First-principles data

- La2ScAlO6 (Pm): WC mean electron effective mass 0.64 electron masses
- Ba3MgNb2O9 (P-3m1), -3.6% uniaxial strain along [0001], other dimensions held: DFT-PBEsol mean electron effective mass 0.66 electron masses
- K1 O6 Sc1 Sn2 (Pmm2), biaxial ε_∥ = +1.5%, (010) plane: DFT-PBE mean electron effective mass 0.29 electron masses
- ZrSn3Se8 (P-3m1): DFT (r2SCAN) mean electron effective mass 0.41 electron masses
- Ga1 In2 O6 Sc1 (R3), +1.5% (0001) biaxial strain, out-of-plane dimension fixed: DFT-PBEsol mean electron effective mass 0.26 electron masses
- ordered SrZr0.5Ti0.5O3 (I4/m), uniaxially strained by -0.75% along [110]: rev-vdW-DF2 (remark: doubtful) mean electron effective mass 0.74 electron masses
- Br4 Li2 Pd1 (P4/mmm): RPBE mean electron effective mass 0.69 electron masses
- Ga1 Se1 Te1 Tl1 (P4/mbm): AM05 mean electron effective mass 0.41 electron masses
- Au7 Na1 O4 (C2/m): DFT-PBE mean electron effective mass 1.84 electron masses
- ordered Sc0.6Al0.4N (R-3m): SCAN mean electron effective mass 0.36 electron masses
- B1 Ga1 P2 (P-4m2): DFT-PBE mean electron effective mass 0.26 electron masses
- ordered GaTe0.5Se0.5 (P-6m2), uniaxially strained by -2.4% along [11-20], zero transverse strain: PBE+D3(BJ) mean electron effective mass 0.08 electron masses